Calculated properties

[HSE06] rutile SnO2, mercury at the tin position, charge 0, spin 1, about D2h symmetry, nucleus: Sn with 6 O at 2.05 to 2.07 Å, 3.75 Å from the atom with the most spin, mean of 4 alike (remark: the isotropic part lacks core polarization): isotropic ¹¹⁹Sn hyperfine coupling a = 53.3 MHz, axial ¹¹⁹Sn hyperfine coupling b (A∥ = a + 2b) = -1.57 MHz